Computed values

1. B3 AlAs, Na substituting for Al: DFT (r2SCAN) (remark: this charge state isn't settled) d_NN(Na–As) at q = 0 2.75 Å, Δr(Na) from the lattice site, q = 0 0.83 Å
2. cubic In3AlAs4 (P-43m, cubic), Na substituting for In, alloy with ordered site occupancies: r2SCAN+rVV10 d_NN(Na–As) at q = 0 2.75 Å, Δr(Na) from the lattice site, q = 0 0.36 Å, d_NN(Na–As) at q = -1 2.71 Å, Δr(Na) from the lattice site, q = -1 0.34 Å, d_NN(Na–As) at q = -2 2.66 Å, Δr(Na) from the lattice site, q = -2 0.04 Å